DFT results

formula & symmetry & case & theory & remark & result \\
\hline
CGe & P4$_2$/mnm, #136 & - & HSE12 & - & hole mass (harmonic mean over directions) 0.563 m_e \\
ZnAs2 & P43212 & (001) surface, 14.5 Å film & HSEsol & - & electron affinity 3.38 eV \\
BaCu$_2$S$_2$ & Pnma, #62 & neutral missing sulfur atom (v$_\text{S}$) (site 1 of 2), 40-site supercell, all Δμ = 0 relative to the elemental phases & optB88-vdW & doubtful: it includes the strain energy of another functional's geometry & formation energy 3.59 eV \\
Ga7PAs2Sb4 & Imm2 & neutral Sb vacancy (site 1 of 4), 28-atom cell, from the pure elements & SevenNet-l3i5 (machine-learned potential) & - & formation energy 2.04 eV \\
In$_3$N$_8$Sc$_5$ & Amm2, #38 & neutral missing scandium atom (v$_\text{Sc}$) (site 3 of 3), 32-atom host supercell & r²SCAN & doubtful: the moment doesn't fit the electron count, so bands are partly filled on this k-mesh & net spin moment of the cell 2.008 μB; largest spin moment on one atom 0.243 μB \\
CrPdP & - & (10-10) film, about 11 Å thick, with Mn for the outermost Cr & HSE & - & density of states within about 0.2 eV of the Fermi level 0.222 states/eV per atom; spin polarisation near the Fermi level 72.80 %; largest spin moment on one atom 4.160 μB \\
CaMnRuSi2 & I-4m2 & (100) surface, 6.0 Å film & GGA-PBEsol & doubtful & spin polarisation near the Fermi level -19.15 % \\
HfNbTa & P3m1, #156 & neutral hafnium-on-niobium antisite defect (Hf$_\text{Nb}$), 27-site supercell, all Δμ = 0 relative to the elemental phases & r2SCAN+SOC & doubtful: it includes the strain energy of another functional's geometry & formation energy 0.23 eV \\